Al occupying Mo sites at a symmetric tilt boundary in C11b MoSi2 (boundary plane (112), tilt axis [1-10]), number of solute atoms per unit GB area = 1.22 nm⁻² by r2SCAN (remark: not checked against measurements) → segregation energy from the same sort of site in bulk MoSi2 (negative if bound) (most stable site) -1.16 eV